Calculated properties

crystal  case  method  remark  result
bare W(110) slab  Mo(C6H6)2 adsorbed on a full inhibitor layer of aniline (bound by aniline → C6H6N* + ½ H2; 2.7 per nm²), less one molecule per cell,, supercell area of 1.48 nm²  r²SCAN+rVV10  -  shortest distance from the molecule's C to the surface's W 2.41 angstrom; shortest distance from the molecule's H to the surface's W 1.96 angstrom; precursor Mo height above the top non-hydrogen atom of the undisturbed layer 1.9 angstrom; Q_Bader(adsorbate) -0.69 e
amorphous SiO2 film surface with an areal OH density of 4.1/nm²  bis(ethylcyclopentadienyl)ruthenium adsorbed on a full inhibitor layer of phenol (bound by phenol + OH* → C6H5O* + H2O; 4.1 per nm²), less one molecule per cell,, supercell area of 1.45 nm²  transition-state theory on optB88-vdW//r²SCAN+rVV10  not checked against measurements; one patch of a glass that a learned potential made; the slab has a lower form; with estimated vibrations  Arrhenius desorption activation energy of the intact molecule at 250 °C 1.02 eV; base-10 logarithm of the rate constant for desorption of the intact molecule in s⁻¹ at 150 °C 6.1; base-10 logarithm of the rate constant for desorption of the intact molecule in s⁻¹ at 250 °C 8.4; base-10 logarithm of the rate constant for desorption of the intact molecule in s⁻¹ at 350 °C 10.0
disordered RuO2 layer on Ru(0001), with 3.8 OH per nm² (a model of ruthenium's native oxide)  reaction O-H* + Hf(NMe2)4 → O-Hf(NMe2)3* + HNMe2 (Hf(NMe2)4 = tetrakis(dimethylamido)hafnium) at a full inhibitor layer of bis(dimethylamino)dimethylsilane (bound by SiMe2(NMe2)2 + H* → SiC4H12N* + C2H7N; 1.9 per nm²), less one molecule per cell,, 1.57 nm² cell, gas at 10 Pa  transition-state theory on r²SCAN+rVV10  not checked against measurements; from a constrained structure, not a true saddle; its electronic state is in doubt; one patch of a glass that a learned potential made; the products lie above the transition state; with estimated vibrations  log10 of net reaction events per site per second at 150 °C, disregarding competing reactions 4.1; log10 of net reaction events per site per second at 250 °C, disregarding competing reactions 4.1; log10 of net reaction events per site per second at 350 °C, disregarding competing reactions 4.0
amorphous Si3N4 with 4.3×10¹⁴ cm⁻² NH2 and 4.3×10¹⁴ cm⁻² NH  reaction [C6H5O]* + Ru(EtCp)2 → EtCp* + [C6H5O]Ru(EtCp) (Ru(EtCp)2 = bis(ethylcyclopentadienyl)ruthenium) at a full inhibitor layer of phenol (bound by phenol → C6H5O* + H*; 1.7 per nm²), less one molecule per cell,, supercell area 1.16 nm², p_gas = 10 Pa  transition-state theory on ωB97M-V//r²SCAN+rVV10  not checked against measurements; from a constrained structure, not a true saddle; its edge-sharing tetrahedra may be unusually reactive; one patch of a glass that a learned potential made; the slab has a lower form; with estimated vibrations  log10(k/s⁻¹) from the adsorbed state at 250 °C -42.3
amorphous HfO2 film surface with an areal OH density of 6.7/nm²  reaction O-H* + HfCl4 → O-HfCl3* + HCl at a full inhibitor layer of 1,2-ethanedithiol (bound by ethanedithiol + OH* → C2H5S2* + H2O; 3.3 per nm²), less one molecule per cell,, supercell area 1.19 nm², p_gas = 10 Pa  transition-state theory on rev-vdW-DF2//r²SCAN+rVV10  not checked against measurements; an unconfirmed saddle; one patch of a glass that a learned potential made; with estimated vibrations  log10 of net reaction events per site per second at 150 °C, disregarding competing reactions 2.2; log10 of net reaction events per site per second at 250 °C, disregarding competing reactions 1.7; log10 of net reaction events per site per second at 350 °C, disregarding competing reactions 1.3
bare Co(0001) slab  reaction Hf(MeCp)2Me2 → C14H19Hf* + H* (by C-H scission; Hf(MeCp)2Me2 = dimethylbis(methylcyclopentadienyl)hafnium), supercell area of 1.47 nm²  r²SCAN+rVV10  not checked against measurements  reaction energy before product desorption, relative to the separated reactants, with the surface annealed -1.96 eV
wurtzite-type CoO(0001) surface with a bridging OH coverage of 5.7 nm⁻² (model of the native oxide of Co)  reaction O-H* + Si(nPr)(OMe)3 → O-Si(nPr)(OMe)2* + MeOH (Si(nPr)(OMe)3 = trimethoxy(propyl)silane), supercell area of 1.40 nm²  optB88-vdW//r²SCAN+rVV10  not checked against measurements; this method nearly closes the oxide's gap  reaction energy before product desorption, relative to the separated reactants -1.53 eV; reaction energy from the separated reactants to the separated products -0.86 eV; byproduct desorption energy, E_des 0.67 eV
bare Mo(110) slab  reaction Si(OH)(OtBu)3 → Si(OH)(OtBu)2* + OtBu* (Si(OH)(OtBu)3 = tris(tert-butoxy)(hydroxy)silane) at a full inhibitor layer of aniline (bound by aniline → C6H6N* + ½ H2; 2.6 per nm²), supercell area 1.54 nm², p_gas = 10 Pa  transition-state theory on rev-vdW-DF2//r²SCAN+rVV10  not checked against measurements; from a constrained structure, not a true saddle; with estimated vibrations  log10(k/s⁻¹) from the adsorbed state at 250 °C -35.2
bare cubic TaN(100), distorted  reaction [C4H9O3P]H* + HfCl4 → [C4H9O3P]HfCl3* + HCl at a full inhibitor layer of butylphosphonic acid (bound by BuPO3H2 → PC4H10O3* + ½ H2; 5.2 per nm²), supercell area 1.54 nm², p_gas = 10 Pa  transition-state theory on optB88-vdW//r²SCAN+rVV10  not checked against measurements; a higher saddle may lie on the way; from a constrained structure, not a true saddle; the ideal slab's distortion is peculiar to this cell; with estimated vibrations  Arrhenius activation energy of the reaction from the adsorbed state at 250 °C 2.59 eV; log10(k/s⁻¹) from the adsorbed state at 250 °C -13.3; log10 of the reaction probability per impingement at T = 250 °C -24.9
hydroxylated monoclinic ZrO2(-111), with 4.5 bridging OH per nm², carrying the product of O-H* + MoO2Br2 → O-MoO2Br* + HBr  reaction MoO2Br* + H2 → MoHO2* + HBr, supercell area of 1.33 nm²  HSE06-D3(BJ)//r²SCAN+rVV10  not checked against measurements; the adsorbed and transition states count from slightly different forms of the surface; the reference surface relaxed to a lower form  activation energy from the adsorbed state 1.62 eV
bare Cu(111) slab  tetrakis(dimethylamido)hafnium adsorbed on a full inhibitor layer of 1,3-diisopropylimidazol-2-ylidene (bound by IiPr → IiPr*; 1.3 per nm²), supercell area of 1.48 nm²  transition-state theory on r²SCAN+rVV10  not checked against measurements; with estimated vibrations  Arrhenius desorption activation energy of the intact molecule at 250 °C 0.80 eV; log10 of the pre-exponential factor for molecular desorption in s⁻¹ at 250 °C 19.1; base-10 logarithm of the rate constant for desorption of the intact molecule in s⁻¹ at 150 °C 9.5; base-10 logarithm of the rate constant for desorption of the intact molecule in s⁻¹ at 250 °C 11.4; base-10 logarithm of the rate constant for desorption of the intact molecule in s⁻¹ at 350 °C 12.6
Si0.5Ge0.5(100)-(2×1), with one H on each dimer atom  (cyclopentadienyl)tris(dimethylamido)hafnium adsorbed, 1.22 nm² cell, gas at 10 Pa  transition-state theory on r²SCAN+rVV10  not checked against measurements; one random arrangement of the alloy  log10 of the equilibrium fractional coverage by the intact molecule at 250 °C, ignoring reactions -9.4
bare Ru(0001) slab  reaction RuO4 → RuO3* + O* at a full inhibitor layer of butanoic acid (bound by nPrCOOH → C4H7O2* + ½ H2; 6.3 per nm²), supercell area 1.57 nm², p_gas = 10 Pa  transition-state theory on optB88-vdW//r²SCAN+rVV10  not checked against measurements; from a constrained structure, not a true saddle; the adsorbed precursor is ionized, so this holds only at about one per cell; the inhibitors move aside, over an unknown barrier; the rate leaves out the wait in a deeper state, so may be far too fast; the top may be a constrained point on the way into the layer; with estimated vibrations  log10 of net reaction events per site per second at 150 °C, disregarding competing reactions -21.4; log10 of net reaction events per site per second at 250 °C, disregarding competing reactions -17.2; log10 of net reaction events per site per second at 350 °C, disregarding competing reactions -14.3
rutile SnO2(110) with 4.7 nm⁻² terminal OH and 4.7 nm⁻² bridging OH  reaction Ru(tmm)(CO)3 → Ru(tmm)(CO)2* + CO (Ru(tmm)(CO)3 = tricarbonyl(trimethylenemethane)ruthenium) at a full inhibitor layer of (dimethylamino)trimethylsilane (bound by SiMe3(NMe2) + H* → SiC3H9* + C2H7N; 2.3 per nm²), supercell area of 1.29 nm²  r²SCAN+rVV10  not checked against measurements; from a constrained structure, not a true saddle; sensitive to the slab's thickness  apparent barrier (transition state vs. separated reactants) 4.21 eV; activation energy from the adsorbed state 4.61 eV; transition-state energy difference between the inhibited and uninhibited surfaces (inhibited − uninhibited, each at its best site) 3.11 eV
2×1-reconstructed Ge(100) with both atoms of each dimer terminated by one H apiece  reaction Ge-H* + B2H6 → Ge-B2H5* + H2, supercell area of 1.28 nm²  rev-vdW-DF2//r²SCAN+rVV10  r2SCAN+rVV10 missed its lab check on barriers; a higher saddle may lie on the way; other bonds change too; the saddle may be that of another motion  activation energy from the adsorbed state 1.26 eV; apparent barrier (transition state vs. separated reactants) 1.06 eV
bare TiN(100)  reaction GaMe3 → GaMe2* + Me* (GaMe3 = trimethylgallium) at a full inhibitor layer of aniline (bound by aniline → C6H6N* + ½ H2; 4.5 per nm²), 1.78 nm² cell  r²SCAN+rVV10  not checked against measurements  reaction energy before product desorption, relative to the separated reactants 1.08 eV
clean TiSi2(001) with the C54 structure  reaction Hf(NMe2)4 → C8H23HfN4* + H* (by C-H scission; Hf(NMe2)4 = tetrakis(dimethylamido)hafnium) at a full inhibitor layer of butylphosphonic acid (bound by BuPO3H2 → PC4H10O3* + H*; 3.8 per nm²), less one molecule per cell,, supercell area 1.57 nm², p_gas = 10 Pa  transition-state theory on rev-vdW-DF2//r²SCAN+rVV10  not checked against measurements; the slab has a lower form; with estimated vibrations  log10(k/s⁻¹) from the adsorbed state at 250 °C -1.5
wurtzite CoO(0001) (5.7 bridging OH/nm²) as oxidised cobalt, relative to amorphous SiO2 (4.1 OH/nm²)  initial uptake of bis(tert-butylimido)bis(dimethylamido)molybdenum with no inhibitor, 10 Pa precursor partial pressure  transition-state theory on HSE06-D3(BJ)//r²SCAN+rVV10 (no better than guessing on published processes)  r2SCAN+rVV10 missed its lab check on sticking probabilities; first steps on ideal surfaces, not a film's selectivity; one patch of a glass that a learned potential made; the slab has a lower form; this approach missed its lab check on selectivity; uptake on SiO2 may be too high  log10 of the uptake rate ratio, surface-oxidized Co versus SiO2, 150 °C 0.0; log10 of the uptake rate ratio, surface-oxidized Co versus SiO2, 250 °C 0.0; log10 of the uptake rate ratio, surface-oxidized Co versus SiO2, 350 °C 0.0
bare Pt(111) slab  reaction [C2H3O2]* + Hf(NMe2)4 → NMe2* + [C2H3O2]Hf(NMe2)3* (Hf(NMe2)4 = tetrakis(dimethylamido)hafnium) at a full inhibitor layer of acetic acid (bound by AcOH → C2H3O2* + ½ H2; 7.2 per nm²), less one molecule per cell,, supercell area 1.67 nm², p_gas = 10 Pa  transition-state theory on rev-vdW-DF2//r²SCAN+rVV10  not checked against measurements; from a constrained structure, not a true saddle; the final products' energy is unknown; with estimated vibrations  log10 of net reaction events per site per second at 150 °C, disregarding competing reactions -37.2; log10 of net reaction events per site per second at 250 °C, disregarding competing reactions -31.3; log10 of net reaction events per site per second at 350 °C, disregarding competing reactions -27.2
amorphous MoO3 with 4.1 OH/nm² (model of the native oxide on Mo)  reaction O-H* + MoCl5 → O-MoCl4* + HCl at a full inhibitor layer of acetic acid (bound by AcOH + OH* → C2H3O2* + H2O; 4.1 per nm²), less one molecule per cell,, supercell area 1.46 nm², p_gas = 10 Pa  transition-state theory on HSE06-D3(BJ)//r²SCAN+rVV10  not checked against measurements; a structure isn't fully relaxed; from a constrained structure, not a true saddle; one patch of a glass that a learned potential made; the products lie above the transition state; the reference layer relaxed to a lower form; with estimated vibrations  log10 of the reaction probability per impingement at T = 400 °C -1.2
amorphous Ta2O5 with 4.7 OH per nm², carrying the product of O-H* + Mo(NtBu)2(NMe2)2 → O-Mo(NtBu)2(NMe2)* + HNMe2  reaction Mo(NtBu)2(NMe2)* + H2 → MoH(NtBu)2* + HNMe2, 1.27 nm² cell, gas at 10 Pa  transition-state theory on optB88-vdW//r²SCAN+rVV10  not checked against measurements; one patch of a glass that a learned potential made; the reference surface relaxed to a lower form; the slab has a lower form  log10 of net reaction events per site per second at 150 °C, disregarding competing reactions -10.9; log10 of net reaction events per site per second at 250 °C, disregarding competing reactions -8.3; log10 of net reaction events per site per second at 350 °C, disregarding competing reactions -6.6; log10 of net reaction events per site per second at 450 °C, disregarding competing reactions -5.4
bare NiAl(110) surface  reaction [C4H9S]* + Ru(EtCp)2 → EtCp* + [C4H9S]Ru(EtCp) (Ru(EtCp)2 = bis(ethylcyclopentadienyl)ruthenium) at a full inhibitor layer of butanethiol (bound by BuSH → C4H9S* + ½ H2; 6.5 per nm²), less one molecule per cell,, supercell area 0.92 nm², p_gas = 10 Pa  transition-state theory on r²SCAN+rVV10  not checked against measurements; a lower path may exist; an inhibitor lifts off the surface, over an unknown barrier; from a constrained structure, not a true saddle; the reference layer relaxed to a lower form; with estimated vibrations  log10 of the prefactor of the reaction from the adsorbed state in s⁻¹ at 250 °C 14.0; log10(k/s⁻¹) from the adsorbed state at 250 °C -46.8
amorphous WO3 with 4.1 OH per nm² (a model of tungsten's native oxide), carrying the product of O-H* + Ru(tmm)(CO)3 → O-Ru(CO)3(tmm·H)*  H2 adsorbed, supercell area of 1.46 nm²  r²SCAN+rVV10  not checked against measurements; one patch of a glass that a learned potential made  non-dissociative adsorption energy (negative if bound) -0.08 eV
2×1 reconstruction of Si(100) with one OH and one H coadsorbed on each dimer and OH at the same end of every dimer in a row  reaction O-[C3H9Si]* + MoCl5 → O-MoCl4* + [C3H9Si]Cl at a full inhibitor layer of (dimethylamino)trimethylsilane (bound by SiMe3(NMe2) + H* → SiC3H9* + C2H7N; 3.4 per nm²), supercell area 1.18 nm², p_gas = 10 Pa  transition-state theory on r²SCAN+rVV10  not checked against measurements; an electron may have moved between the precursor and the surface; from a constrained structure, not a true saddle; with estimated vibrations  log10 of the prefactor of the reaction from the adsorbed state in s⁻¹ at 400 °C 12.5; log10(k/s⁻¹) from the adsorbed state at 400 °C -21.0
hydroxylated (0001) face of hexagonal La2O3 at an areal OH density of 10.0 nm⁻²  tricarbonyl(2,3-dimethylbutadiene)ruthenium adsorbed, supercell area 1.20 nm², p_gas = 10 Pa  transition-state theory on r²SCAN+rVV10  not checked against measurements; the slab has a lower form; the surface has many forms, and lower ones may exist  log10 of the equilibrium fractional coverage by the intact molecule at 250 °C, ignoring reactions -6.7
amorphous Al2O3 film surface with an areal OH density of 7.2/nm²  MoCl5 adsorbed on a full inhibitor layer of benzoic acid (bound by PhCOOH + OH* → C7H5O2* + H2O; 4.5 per nm²), supercell area of 1.11 nm²  transition-state theory on optB88-vdW//r²SCAN+rVV10  not checked against measurements; one patch of a glass that a learned potential made; the slab has a lower form; with estimated vibrations  base-10 logarithm of the rate constant for desorption of the intact molecule in s⁻¹ at 250 °C 11.3; base-10 logarithm of the rate constant for desorption of the intact molecule in s⁻¹ at 400 °C 12.5; base-10 logarithm of the rate constant for desorption of the intact molecule in s⁻¹ at 550 °C 13.2
Ge(100)-(2×1), with one H on each dimer atom versus methylated amorphous SiO2 (a model of SiOCH), with 2.8 Si-CH3 and 1.4 OH per nm²  initial uptake of bis(ethylcyclopentadienyl)ruthenium with no inhibitor, precursor at 10 Pa  transition-state theory on HSE06-D3(BJ)//r²SCAN+rVV10 (no better than guessing on published processes)  r2SCAN+rVV10 missed its lab check on sticking probabilities; first steps on ideal surfaces, not a film's selectivity; one patch of a glass that a learned potential made; the limits are for a further step that takes 1 s or no time; the slab may have a lower form; this approach missed its lab check on selectivity; uptake on SiOCH may be too high  lower bound on log10 of the uptake rate on hydrogen-terminated germanium relative to SiOCH at 150 °C -0.4; log₁₀ of the H-terminated Ge to SiOCH uptake-rate ratio at 150 °C (upper limit) 2.9
bare CoSi2(111), ending in a Si-Co-Si trilayer versus amorphous SiO2 with 4.1 OH per nm²  initial uptake of Mo(CO)6 with no inhibitor, 10 Pa precursor partial pressure  transition-state theory on rev-vdW-DF2//r²SCAN+rVV10 (no better than guessing on published processes)  this method missed its lab check on sticking probabilities; first steps on ideal surfaces, not a film's selectivity; one patch of a glass that a learned potential made; the limits are for a further step that takes 1 s or no time; the slab has a lower form; this approach missed its lab check on selectivity; uptake on CoSi2(111) is rough  lower limit of the base-10 logarithm of the rate of uptake on CoSi2(111) relative to that on SiO2 at 150 °C 5.7; lower limit of the base-10 logarithm of the rate of uptake on CoSi2(111) relative to that on SiO2 at 250 °C 1.7; lower limit of the base-10 logarithm of the rate of uptake on CoSi2(111) relative to that on SiO2 at 350 °C -1.1; log10 of the CoSi2(111)/SiO2 uptake rate ratio, upper limit, at 150 °C 6.9; log10 of the CoSi2(111)/SiO2 uptake rate ratio, upper limit, at 250 °C 4.9; log10 of the CoSi2(111)/SiO2 uptake rate ratio, upper limit, at 350 °C 3.6